Calculated properties

Task: estimate the rev-vdW-DF2 result for Cp adsorbed on Si/Ti-terminated C54-TiSi2(131) (axes a < b < c).
Answer: q$_{Bader}$(ads) -0.48 e, ΔΦ upon adsorption (1 adsorbate per 1.11 nm²) -0.14 eV and largest harmonic frequency of the adsorbed species 3150 1/cm

Q: What does scalar-relativistic LDA give for an isolated pair of neutral Ti and La atoms (lowest electronic state found, relative to the separate atoms) (remark: not checked against measurements)?
A: The interaction energy ΔE$_{int}$ at 0.7 Å is 611.4 eV, the interaction energy ΔE$_{int}$ at 0.8 Å is 380.7 eV, the interaction energy ΔE$_{int}$ at 0.9 Å is 244.0 eV, the interaction energy ΔE$_{int}$ at 1 Å is 153.8 eV, the interaction energy ΔE$_{int}$ at 1.1 Å is 97.35 eV and the interaction energy ΔE$_{int}$ at 1.2 Å is 62.60 eV.

Q: What does r2SCAN+rVV10 give for P42/nmc tetragonal ZrO$_{2}$ containing 12.5% titanium on the metal sites (epitaxial constraint: polar phase (111), biaxial strain 0%, orientation of lowest energy for this phase, 1 SQS, Zr$_{28}$Ti$_{4}$O$_{64}$) (remark: the tetragonal cell is distorted, and is tetragonal only on average)?
A: The average Bader charge per Ti atom is 2.34 e, the average Bader charge per Zr atom is 2.70 e and the average Bader charge per O atom is -1.33 e.

Task: estimate the LDA on r2SCAN geometries result for slip by 1/3[$\bar{1}$$\bar{1}$23] on the (11$\bar{2}$2) plane in Zn (P6$_{3}$/mmc, hexagonal) (remark: not checked against measurements).
Answer: unstable stacking fault energy γ$_{usf}$ with relaxation only normal to the slip plane 679 mJ/m²

Q: What does transition-state theory on ωB97M-V//r2SCAN+rVV10 with a CCSD(T) cluster correction give for the reaction Cl* + H* → HCl(g) (recombinative desorption) at the two atoms of one dimer (Si-Cl and Si-H) on otherwise H-covered Si0.75Ge0.25(001)-2×1, strained to the lattice of Si (−1.0%) (2.36 nm² cell) (remark: r2SCAN+rVV10 missed its lab check on barriers; one random arrangement of the alloy; the products lie above the transition state; the saddle may be that of another motion)?
A: The base-10 logarithm of the barrier-crossing rate constant in s⁻¹ at 400 °C is -6.2, the base-10 logarithm of the barrier-crossing rate constant in s⁻¹ at 600 °C is -1.4, the base-10 logarithm of the barrier-crossing rate constant in s⁻¹ at 800 °C is 1.7 and the base-10 logarithm of the barrier-crossing rate constant in s⁻¹ at 1000 °C is 3.8.

Task: estimate the HSE06 + Boltzmann transport with a constant relaxation time result for IrV$_{2}$B$_{2}$ (Pnnm, orthorhombic) (after r2SCAN structural relaxation, unit cell with c < a < b) (remark: the same calculation in r2SCAN missed its lab check on Hall coefficients for a constant mean free path; a component's sign depends on the scattering that is assumed; so anisotropic that a polycrystal's value can lie far from the mean).
Answer: ordinary R$_{H}$ at 295 K (H ∥ a, low-field limit, negative if electron-like) -1.57 ×10⁻¹⁰ m³/C, ordinary Hall coefficient for B ∥ b and ω$_{cτ}$ ≪ 1 at 295 K (R$_{H}$ < 0 for electrons) -0.156 ×10⁻¹⁰ m³/C, low-field ordinary Hall coefficient R$_{H}$ at 295 K for B ∥ c -0.534 ×10⁻¹⁰ m³/C and low-field ordinary Hall constant at 295 K, averaged over field directions (positive if hole-like) -0.752 ×10⁻¹⁰ m³/C

Q: What does RPBE ΔSCF on r2SCAN+rVV10 geometries give for a surface Mo atom (bonded to 10 Mo, and to C of the adsorbate; 0.1 Å above the adsorbate-free surface's top heavy atom) beside intact adsorbed MeCHO on bare Mo(110) (coverage 0.89 per nm²)?
A: The Mo 3d5/2 core-level binding energy relative to E$_{F}$ (calibrated against one experimental peak) is 227.76 eV and the ΔE$_{B}$(Mo 3d5/2) relative to the substrate line is -0.14 eV.

Q: What does transition-state theory with Eckart tunneling on ωB97M-V//ωB97X-D3(BJ) give for the gas-phase abstraction pathway from HfF$_{4}$ + H to HfF$_{3}$ + HF (remark: not checked against measurements; strong spin-orbit coupling is left out)?
A: The log10 of the ratio of reaction rate to collision rate at 100 °C in the high-pressure limit is -15.2, the log10 of the ratio of reaction rate to collision rate at 200 °C in the high-pressure limit is -12.3, the log10 of the ratio of reaction rate to collision rate at 300 °C in the high-pressure limit is -10.4 and the log10 of the ratio of reaction rate to collision rate at 400 °C in the high-pressure limit is -9.1.

Q: What does r2SCAN on HSE06 geometries give for Fe replacing Si in Si$_{2}$N$_{2}$O (Cmc2$_{1}$, orthorhombic) (charge +1, spin 3/2, about C1 symmetry, nucleus: Si with 1 O at 1.61 Å and 3 N at 1.71 to 1.76 Å, 3.14 Å from the atom with the most spin) (remark: the ground state is unsure)?
A: The Voronoi spin population of the atom is 0.014 electrons.

Q: What does r2SCAN give for an In atom (bonded to 4 O at 2.02 to 2.11 Å) in amorphous In-Zn mixed oxide with a molar In-to-Zn ratio of 5:1 (defect-free quenched configuration #1) (remark: such values missed their lab check, which had only other elements; a learned potential made the glass; the sign means little, as η is near 1)?
A: The ¹¹⁵In C_Q is -155 MHz and the quadrupolar asymmetry is 0.95.

Q: What does B3LYP-D4/C-PCM give for the aqueous cleavage of the Ga-O bond of Ga(OH)2(H2O)-OSn(OH)3 (a cluster model of an oxide of In, Ga, Zn or Sn, such as IGZO or ITO) by oxalic acid (3 further explicit waters, etchant at 1 mol/L, a path on which the metal first binds the new group) (remark: this method missed its lab check; the metal has fewer neighbors than in many solids, so may react far more easily than its film; the metal may hold too few waters; ωB97M-V's barriers on metals are below measured ones; forms with a further bridge, which can be much lower, were left out)?
A: The G(top) − G(bottom) at 25 °C for the two points that set the ωB97M-V barrier is 59.8 kJ mol⁻¹.

Q: What does rev-vdW-DF2 give for an ordered monolayer of the carboxylic acid C9H18O2 (R-COOH → RCOO* + H*, R = octyl, H* on a surface anion) on bare monoclinic WO3(001) (remark: this kind of calculation missed its lab check; at one density or more, protons moved, so the layer isn't quite the equation's product)?
A: The surface coverage giving the lowest energy per molecule, out of 1.84 and 3.69 is 3.69 molecules/nm².

Q: What does r2SCAN give for interstitial H near the Si(001)/HfO$_{2}$ interface (3.7 Å on the Si side of interface 1, the top Si(001) face under HfO$_{2}$, coordinated by 2 Si at charge +1 and by 1 Si at charge -1) (remark: one site in one model; its depth differs with its charge; the same calculation in HSE06 missed its lab check)?
A: The trap energy E$_{T}$ − E$_{V}$ for the +1/-1 transition, referenced to the Si valence band is 0.59 eV.

Task: estimate the transition-state theory on rev-vdW-DF2//r2SCAN+rVV10 result for the reaction Ru(C6H6)(chd) → Ru(C6H6)* + chd (Ru(C6H6)(chd) = (benzene)(1,3-cyclohexadiene)ruthenium) at a full inhibitor layer of acetic acid (bound by AcOH + OH* → C2H3O2* + H2O; 3.4 per nm²) on a-SiO$_{2}$ (4.1 OH/nm²) (1.45 nm² supercell, gas pressure 10 Pa) (remark: not checked against measurements; from a constrained structure, not a true saddle; one patch of a glass that a learned potential made; the constraint may raise the top; the products lie above the transition state; the slab has a lower form; with estimated vibrations).
Answer: activation energy of the reaction from the adsorbed state, from the local Arrhenius slope at 250 °C 2.99 eV, log10 of the rate constant from the adsorbed state in s⁻¹ at 250 °C -16.0 and log10 of the fraction of impinging molecules that react at 250 °C -28.6

Task: estimate the r2SCAN-D4//ωB97X-D3(BJ) result for the gas-phase dissociative electron attachment e⁻ + MoSF → MoF⁻ + S (remark: not checked against measurements; a ground state's spin is unsure).
Answer: reaction threshold energy from thermochemistry at 0 K 4.06 eV

Q: What does PBEsol (partly with r2SCAN force constants) + T-matrix and Boltzmann transport give for Cr replacing Zn in GaInZnO$_{4}$ (R3m, rhombohedral) (ordered approximant, 1e20 defects/cc, each with charge +2 and 2 unpaired e⁻, excl. free-carrier scattering, directional avg.) (remark: the same calculation in r2SCAN missed its lab check on dopants that give free carriers; the defect's scattering is probably a little low; leaves out scattering by the defect's spin or reorientation; the real, disordered material conducts heat much less well)?
A: The 300 K lattice thermal conductivity with phonon MFPs boundary-limited to 20 nm is 4.73 W/mK, the 300 K lattice thermal conductivity with phonon MFPs boundary-limited to 100 nm is 8.07 W/mK and the 300 K lattice thermal conductivity with phonon MFPs boundary-limited to 1000 nm is 13.7 W/mK.

Task: estimate the PBEsol ΔSCF on HSE06 geometries result for an O atom (bonded to 2 Hf at 1.93 to 1.94 Å with an angle of 154°; 5.7 Å from the defect's centre; 4.7 Å into the amorphous HfO2 from the interface) at an O vacancy (charge -1; spin moment 1 μB; 1.7 Å into the amorphous HfO2 from the interface) in a stack of a-HfO$_{2}$-coated a-Al$_{2}$O$_{3}$ (remark: atoms' shifts narrowly missed their lab check; one small model of the interface; includes a wider rearrangement of the stack).
Answer: initial-state contribution to the O 1s core-level shift relative to the same atom without the defect 0.05 eV and core-hole screening contribution to the O 1s shift with respect to the same atom in the absence of the defect 0.06 eV

Task: estimate the r2SCAN result for P42/nmc tetragonal ZrO$_{2}$ containing 12.5% tin on the metal sites (relaxed lattice parameters and positions (zero stress), one Zr$_{28}$Sn$_{4}$O$_{64}$ SQS, no configurational averaging) (remark: not checked against measurements).
Answer: shortest edge length of the pseudo-cubic unit cell 5.094 Å, middle pseudocubic lattice parameter 5.107 Å and longest pseudocubic lattice parameter 5.286 Å

Q: What does r2SCAN give for the 10 O atoms (those within 4 Å of the defect) at interstitial H (charge -1; as H on metal; nearest metals Zn at 1.7 Å, In at 1.8 Å, In at 2.4 Å, In at 3.1 Å and Zn at 3.6 Å) in a-In–Ga–Zn–O with cation ratio In:Ga:Zn = 2:1:2 (remark: not checked against measurements; a learned potential made the glass; usually not the lowest form at this charge; without the cell's charged background, about 0.2 eV higher per unit of positive charge)?
A: The mean O 1s binding energy shift in the initial-state approximation, relative to the same atoms without the defect is -0.11 eV.

Task: estimate the ωB97M-V//ωB97X-D3(BJ) result for the FeBr(CO)$_{2}$⁻ + Br dissociation channel of isolated FeBr$_{2}$(CO)$_{2}$⁻ (remark: not checked against measurements; spin-contaminated).
Answer: 0 K dissociation energy 3.47 eV

Task: estimate the r2SCAN+rVV10 result for a substrate-free Hf$_{0.5}$Zr$_{0.5}$O$_{2}$ film 8 cation layers thick, cut parallel to the ($\bar{1}$01) plane of the monoclinic P21/c crystal (hafnium and zirconium occupying alternate planes, 1 HCl added to each face of the 35 Å² cell) (remark: the same calculation in HSE06 missed its lab check; sensitive to the arrangement of H; the k-mesh can miss a band edge).
Answer: bulk-referenced ionization potential (average of the two surfaces) 8.11 eV

Q: What does LAK on r2SCAN geometries give for an In atom (neighbours O at 2.09, 2.10, 2.12, 2.16 and 2.24 Å; nearest metal In at 3.16 Å; 5.02 Å from the defect) at an O vacancy holding one H (charge 0; as H on metal; the missing O was bonded to 2 In and 1 Ga; nearest metals In at 1.9 Å, In at 2.0 Å, Ga at 2.7 Å, In at 3.4 Å and In at 3.6 Å) in amorphous In-Ga mixed oxide with a molar In-to-Ga ratio of 2:1 (remark: a learned potential made the glass; it may ionize in a larger cell; this form is never the stable one in HSE06)?
A: The N$_{s}$↑ − N$_{s}$↓ in the atom's PAW sphere is 0.004 electrons, the on-site p spin magnetisation within the PAW radius is 0.002 electrons and the d contribution to the atomic spin moment inside the PAW sphere is 0.001 electrons.

Task: estimate the r2SCAN with semicore states result for an O atom (bonded to 2 In and 1 Ga at 1.86 to 2.16 Å) in a-In–Ga–Zn–O with cation ratio In:Ga:Zn = 2:2:1 (defect-free quenched configuration #2) (remark: such values missed their lab check; a learned potential made the glass).
Answer: ¹⁷O NMR quadrupolar coupling parameter C_Q 4.44 MHz

Task: estimate the r2SCAN on HSE06 geometries result for Ti on Sn's site in rutile SnO2 (P42/mnm) (charge +1, spin 1/2, about C2v symmetry, nucleus: O with 2 Sn at 2.20 Å and 1 Ti at 2.21 Å, with the most spin).
Answer: oxygen-17 quadrupole coupling constant (QCC) -8.68 MHz and Voronoi spin population of the atom 0.684 electrons

Task: estimate the ωB97M-V//ωB97X-D3(BJ) result for the gas-phase dissociation GaMe2(acac) → GaMe2 + acac (acac: acetylacetonato) (remark: not checked against measurements).
Answer: 0 K bond dissociation energy 4.67 eV

Task: estimate the HSE06 result for interstitial Tc in diamond cubic Si (Fd$\bar{3}$m, cubic) (charge 0, spin 1/2, about D2d symmetry, nucleus: Tc with 10 Si at 2.43 to 2.74 Å, part of the defect and with the most spin) (remark: transition-metal guests' couplings missed their lab check; sensitive to the k-mesh; the orbital term is left out, and may be large).
Answer: isotropic ⁹⁹Tc hyperfine coupling a -186 MHz and axial ⁹⁹Tc hyperfine coupling b (A∥ = a + 2b) -63.1 MHz

Q: What does r2SCAN+rVV10 give for a free-standing (011) film of 8 cation layers cut from polar orthorhombic (Pca21) ZrO2 (polar axis c, with 5 H2O taken up on each face per 38 Å² cell) (remark: not checked against measurements; includes the effect of the field from its faces' net charge)?
A: The surface excess energy per unit area relative to the parent crystal and gaseous H$_{2}$O at 0 K, averaged over both sides is -0.648 J m⁻² and the excess energy over the bulk monoclinic (P21/c) polymorph and free H$_{2}$O molecules at 0 K is -156.4 meV per cation.

Task: estimate the PBEsol result for polar orthorhombic (Pca21) ZrO2 with Si on 6.25% of the cation sites ((001) film at -2% biaxial strain, one quasi-random Zr30Si2O64 cell, uniform polarization reversal with the polar and spacer layers swapping roles) (remark: not checked against measurements).
Answer: energy barrier for polarization reversal 9.3 meV per formula unit, energy of the switched state referenced to the as-built state, dopants staying on the same sites 4.5 meV per formula unit and P$_{s}$ along c (ΔP/2) 41.6 μC/cm2

Task: estimate the CCSD(T)//ωB97X-D3(BJ) result for gaseous BCl(PH3) (name: chloro(phosphine)boron) (remark: not checked against measurements; a ground state's spin is unsure; the neutral has a lower form).
Answer: ionization energy without geometry relaxation 9.26 eV, first adiabatic ionization energy 7.14 eV and adiabatic electron affinity EA_ad (anion undergoes rearrangement) 2.97 eV

Q: What does PBE0-D3(BJ)//ωB97X-D3(BJ) give for the unimolecular decomposition of CFBr$_{2}$(g) to CFBr(g) and Br(g) (remark: not checked against measurements)?
A: The 0 K bond dissociation energy is 2.18 eV.

Task: estimate the LDA on PBEsol geometries result for randomly distributed Si vacancies in RhSi (Pnma, orthorhombic) (12% of Si sites, equivalent to 6.0 per 100 total lattice sites) (remark: a cell changed shape, which a film might not allow).
Answer: N(E$_{F}$) 0.38 states/(eV atom)

Q: What does harmonic transition-state theory on RPBE//rev-vdW-DF2 give for the reaction of adsorbed cyclo[C(CHCH)CHCHCHCH] with adsorbed O to adsorbed cyclo[C(CHC)CHCHCHCH] and OH on Co(0001) (remark: close to its periodic image, so may depend on the cell's size)?
A: The log10 of the forward rate constant in s⁻¹ at 200 °C, per site at unit coverages is -0.3, the log10 of the forward rate constant in s⁻¹ at 300 °C, per site at unit coverages is 2.1, the log10 of the forward rate constant in s⁻¹ at 400 °C, per site at unit coverages is 3.7 and the log10 of the backward rate constant in site⁻¹ s⁻¹ at 300 °C and unit coverages is 4.2.